First-principles data

1. AuCs2F6Li in I4/mmm, under +4.5% shear between [110] and [001]: DFT-r2SCAN mean distance to the nearest neighbour 2.126 Å, shortest distance from Au to its first shell of neighbours 1.940 Å, longest distance from Au to its first shell of neighbours 1.940 Å
2. ordered SrSe0.75Te0.25 in I4/mmm: ωB97X calculated smallest direct gap 7.174 eV
3. AuBa2ClO2 in R-3m, (11-20)-plane biaxial strain: +2%, cell clamped out of plane: DFT-HSE06 calculated smallest direct gap 3.608 eV
4. Ba3Cu2Mg2P4 in P-3m1: optPBE-vdW volume 25 Å³/atom